Computed values

DFT-r2SCAN run on SrBi2SnO6 [R3] finished: static permittivity = 37.1
DFT-PBEsol run on LiAg₃I₄ [I-42m, No. 121], (001)-plane biaxial strain: +2% finished: static permittivity = 6.4
DFT-PBEsol run on MgZnCdSeTe₂ [C2, No. 5] (remark: doubtful) finished: static permittivity = 10.2
DFT-PBEsol run on Ac₂NOCl [P3m1, No. 156] finished: static permittivity = 12.4
DFT-PBEsol run on ZnBi₂ZrO₆ [R3, No. 146] finished: static permittivity = 38.9
DFT-PBEsol run on NaAuBaSe2 [P2/c], on the lattice of NaAuPbSe2 finished: static permittivity = 10.9
DFT-PBEsol run on CuBS2 [I-42d], +2.25% biaxial strain in the (100) plane, other dimensions held finished: static permittivity = 10.0
DFT-r2SCAN run on CaZn₂SeO₆ [R3, No. 146] finished: static permittivity = 16.4
r2SCAN+D3(BJ)-ATM run on BaHSCl [P6₃mc, No. 186] finished: static permittivity = 7.8
DFT-PBEsol run on magnesium germanium nitride [I-42d, No. 122] finished: static permittivity = 9.4
DFT-PBEsol run on ordered Zr₀.₅Ti₁.₅N₂O [Cm, No. 8] (remark: doubtful) finished: static permittivity = 101.3
DFT-PBEsol run on ordered MgS₀.₂₅Te₀.₂₅Se₀.₅ [Amm2, No. 38] finished: static permittivity = 7.5